Calculated properties

Crystal  Space group  Case  Functional  Remark  Result  experiment
ordered Rb0.5K0.5AuSe0.5S0.5  Amm2, orthorhombic  ε_biax = +1% in the (001) plane, all other strains zero  PET-MAD-S 1.6 (machine-learned potential)  -  strain energy 0.685 meV per atom; average of the two in-plane principal stresses (tension taken as positive) 0.347 GPa  -
gamma-GaSe  -  -1% axial strain in the [1-100] direction  LDA  without LO-TO splitting  ω_max(Γ) 314 cm⁻¹  unstrained GaSe (γ, R3m): highest zone-centre phonon 307.4 cm⁻¹ (single crystal, 298 K, A1 mode, Raman scattering)
BaF5Lu  P4/mmm, tetragonal  -  GGA-PBEsol  -  elastic tensor component C13 57.47 GPa; elastic tensor component C33 132.8 GPa; elastic tensor component C44 44.21 GPa; polycrystalline Poisson's ratio ν (Hill average) 0.278; v_L (polycrystal) 4.805 km s⁻¹; aggregate shear-wave velocity V_S 2.664 km s⁻¹  -
N5Nb3Ti2  P-6m2, hexagonal  -  LDA  -  calculated electronic band gap 0.00 eV  -